Computed values

GaSe (P-6m2), Ge substituting for Ga (site 1 of 2), 1 in 16; PBE+D3(BJ) (remark: doubtful: the moment doesn't fit the electron count, so bands are partly filled on this k-mesh); cell spin magnetic moment 0.740 μ_B; max. atomic spin moment m_s 0.112 μ_B
HfSn2S4Se2, neutral Se-on-S antisite defect (site 3 of 4) in a sheet, 27-atom supercell; HSE06 (remark: doubtful); electron affinity χ 5.39 eV
TeO2(010) slab (P2_12_12_1), thickness t = 7.4 Å; PBE (remark: doubtful: it includes the strain energy of another functional's geometry); γ_surf 0.41 J/m^2
Ga3AlAs2PSb (Pm); PW91; average volume per atom 24.4 Å3/atom
MgCdSn2O6 (R3), In substituting for Sn (site 1 of 2), 1 in 8; PW91; cell spin magnetic moment 1 μ_B; max. atomic spin moment m_s 0.104 μ_B
Ta2AsP(010) slab (Imm2), thickness t = 8.5 Å; PBEsol; D(E) averaged from about 0.2 eV below to about 0.2 eV above E_F 0.654 states/eV per atom
HfTiSi2 (Pmc21), (010) surface, 10.3 Å film; LDA; D(E) averaged from about 0.2 eV below to about 0.2 eV above E_F 0.717 states/eV per atom
NbVO5 (Pmn2_1); r²SCAN (remark: doubtful: it includes the strain energy of another functional's geometry); formation enthalpy -2.57 eV per atom
TiN(001) slab, thickness t = 6.4 Å; PET-OMAD-S (machine-learned potential); γ_surf 1.36 J/m^2
Cs2NbSbW2O12 (C2/m); PBEsol; formation enthalpy -2.24 eV per atom
Sr2CaF6 (P-3m1); HSE06; computed VBM–CBM gap 9.31 eV
BaSrTiPbO6 (Pmm2); PBE; mean high-frequency relative permittivity 5.559; polarization-averaged long-wavelength refractive index 2.358
SrSnS3(010) slab (Pnma), thickness t = 7.7 Å; PBEsol; average nearest-neighbor distance 2.515 Å; distance between the top and bottom atomic planes of the slab 6.964 Å; minimum interatomic distance 2.330 Å
MnVC2 (P-6m2), (11-20) surface, 4.0 Å film; PBEsol (remark: doubtful); average nearest-neighbor distance 1.903 Å; distance between the top and bottom atomic planes of the slab 2.559 Å; minimum interatomic distance 1.842 Å
PbHgTe2 (P3m1), atomically thin sheet, 1 layer thick; r2SCAN+D3(BJ); computed minimum direct band gap 0.743 eV
Sr2PtAgAs2 (P-6m2), Au substituting for Ag, 1 in 4; PBE (remark: doubtful); D(E) averaged from about 0.4 eV below to about 0.4 eV above E_F 0.344 states/eV per atom
Cd4Mg2S5Te (P3m1), neutral Cd-on-Te antisite, 48-atom cell, from the pure elements; r²SCAN (remark: doubtful: it includes the strain energy of another functional's geometry); E_f 3.49 eV
GeTiO4(100) slab (Cmmm), thickness t = 13.0 Å; LDA; electron affinity χ 6.49 eV
SnS2 (Pbcn); PBEsol (remark: doubtful: it includes the strain energy of another functional's geometry); formation enthalpy -0.27 eV per atom; vs experiment: SnS2 (P-3m1): formation enthalpy = -153.6 kJ/mol (298 K)
Ta2VC3 (C2/c), (010) surface, 13.9 Å film; r2SCAN+rVV10; D(E) averaged from about 0.2 eV below to about 0.2 eV above E_F 0.378 states/eV per atom
CdZn4S4Se (R3m); PET-OMAD-S (machine-learned potential); lowest zone-centre optic mode frequency (negative when imaginary) 35.09 cm^-1
gamma-CuBr; HSEsol; computed VBM–CBM gap 2.10 eV; vs experiment: band gap = 3.08 eV (γ, cubic, direct, at low temperature)
MgSnP2(110) slab (I-42d), thickness t = 6.3 Å; HSE06@PBE; electron affinity χ 4.52 eV
TiRuNiAl(110) slab (P4mm), thickness t = 8.7 Å; PBE; γ_surf 1.85 J/m^2